{"compound": "hexagonal PrVGe3", "space_group": "P63/mmc, No. 194", "method": "DFT (r2SCAN)", "plasma energy ħω_p [eV]": 0.81, "root-mean-square Fermi velocity [×10⁵ m/s]": 1.95, "interconnect figure of merit ρλ [×10⁻¹⁶ Ω m²]": 171, "lowest Drude plasma frequency [eV]": 0.79, "Drude plasma energy (maximum over directions) [eV]": 0.82, "ρλ product along the best axis [×10⁻¹⁶ Ω m²]": 160}
{"compound": "monoclinic IrPd2Al8", "space_group": "C2/m, No. 12", "method": "DFT (r2SCAN)", "plasma energy ħω_p [eV]": 4.51, "root-mean-square Fermi velocity [×10⁵ m/s]": 7.41, "interconnect figure of merit ρλ [×10⁻¹⁶ Ω m²]": 19.1, "lowest Drude plasma frequency [eV]": 3.78, "Drude plasma energy (maximum over directions) [eV]": 5.52, "ρλ product along the best axis [×10⁻¹⁶ Ω m²]": 13.3}
{"compound": "monoclinic V2Se3", "space_group": "C2/c, No. 15", "method": "DFT (r2SCAN)", "plasma energy ħω_p [eV]": 0.89, "root-mean-square Fermi velocity [×10⁵ m/s]": 1.74, "interconnect figure of merit ρλ [×10⁻¹⁶ Ω m²]": 118, "lowest Drude plasma frequency [eV]": 0.70, "Drude plasma energy (maximum over directions) [eV]": 1.15, "ρλ product along the best axis [×10⁻¹⁶ Ω m²]": 76.0}
{"compound": "orthorhombic Zr2AgC", "space_group": "Cmcm, No. 63", "method": "DFT (r2SCAN)", "plasma energy ħω_p [eV]": 3.02, "root-mean-square Fermi velocity [×10⁵ m/s]": 2.92, "interconnect figure of merit ρλ [×10⁻¹⁶ Ω m²]": 18.2, "lowest Drude plasma frequency [eV]": 2.46, "Drude plasma energy (maximum over directions) [eV]": 3.44, "ρλ product along the best axis [×10⁻¹⁶ Ω m²]": 15.5}
{"compound": "hexagonal IrNb3Te6", "space_group": "P6322, No. 182", "method": "DFT (r2SCAN)", "plasma energy ħω_p [eV]": 1.17, "root-mean-square Fermi velocity [×10⁵ m/s]": 1.71, "interconnect figure of merit ρλ [×10⁻¹⁶ Ω m²]": 70.9, "lowest Drude plasma frequency [eV]": 0.93, "Drude plasma energy (maximum over directions) [eV]": 1.55, "ρλ product along the best axis [×10⁻¹⁶ Ω m²]": 48.6}
{"compound": "orthorhombic Y3Mg2Zr2", "space_group": "Cmmm, No. 65", "method": "DFT (r2SCAN)", "plasma energy ħω_p [eV]": 2.36, "root-mean-square Fermi velocity [×10⁵ m/s]": 2.94, "interconnect figure of merit ρλ [×10⁻¹⁶ Ω m²]": 27.8, "lowest Drude plasma frequency [eV]": 2.15, "Drude plasma energy (maximum over directions) [eV]": 2.65, "ρλ product along the best axis [×10⁻¹⁶ Ω m²]": 25.7}
{"compound": "orthorhombic CaBi2F11", "space_group": "Ibam, No. 72", "method": "DFT (r2SCAN)", "plasma energy ħω_p [eV]": 1.57, "root-mean-square Fermi velocity [×10⁵ m/s]": 2.60, "interconnect figure of merit ρλ [×10⁻¹⁶ Ω m²]": 55.8, "lowest Drude plasma frequency [eV]": 0.54, "Drude plasma energy (maximum over directions) [eV]": 1.97, "ρλ product along the best axis [×10⁻¹⁶ Ω m²]": 36.6}
{"compound": "tetragonal Pa2GeAs3", "space_group": "P-4m2, No. 115", "method": "DFT (r2SCAN)", "plasma energy ħω_p [eV]": 3.36, "root-mean-square Fermi velocity [×10⁵ m/s]": 4.35, "interconnect figure of merit ρλ [×10⁻¹⁶ Ω m²]": 20.9, "lowest Drude plasma frequency [eV]": 1.92, "Drude plasma energy (maximum over directions) [eV]": 3.89, "ρλ product along the best axis [×10⁻¹⁶ Ω m²]": 15.9}
{"compound": "tetragonal ScPtAu2", "space_group": "I4/mmm, No. 139", "method": "DFT (r2SCAN)", "plasma energy ħω_p [eV]": 4.82, "root-mean-square Fermi velocity [×10⁵ m/s]": 6.06, "interconnect figure of merit ρλ [×10⁻¹⁶ Ω m²]": 14.5, "lowest Drude plasma frequency [eV]": 4.66, "Drude plasma energy (maximum over directions) [eV]": 4.90, "ρλ product along the best axis [×10⁻¹⁶ Ω m²]": 13.9}
{"compound": "hexagonal BaPt6B2", "space_group": "P6/mmm, No. 191", "method": "DFT (r2SCAN)", "plasma energy ħω_p [eV]": 4.70, "root-mean-square Fermi velocity [×10⁵ m/s]": 7.47, "interconnect figure of merit ρλ [×10⁻¹⁶ Ω m²]": 17.4, "lowest Drude plasma frequency [eV]": 4.50, "Drude plasma energy (maximum over directions) [eV]": 5.08, "ρλ product along the best axis [×10⁻¹⁶ Ω m²]": 15.3}
{"compound": "PdCu6Au", "space_group": "P4/mmm", "method": "DFT (r2SCAN)", "plasma energy ħω_p [eV]": 6.49, "root-mean-square Fermi velocity [×10⁵ m/s]": 9.25, "interconnect figure of merit ρλ [×10⁻¹⁶ Ω m²]": 11.4, "lowest Drude plasma frequency [eV]": 6.36, "Drude plasma energy (maximum over directions) [eV]": 6.55, "ρλ product along the best axis [×10⁻¹⁶ Ω m²]": 11.2}
{"compound": "orthorhombic Ca3GaAlGe2", "space_group": "Imm2, No. 44", "method": "DFT (r2SCAN)", "plasma energy ħω_p [eV]": 2.66, "root-mean-square Fermi velocity [×10⁵ m/s]": 5.27, "interconnect figure of merit ρλ [×10⁻¹⁶ Ω m²]": 37.7, "lowest Drude plasma frequency [eV]": 1.07, "Drude plasma energy (maximum over directions) [eV]": 3.21, "ρλ product along the best axis [×10⁻¹⁶ Ω m²]": 22.9}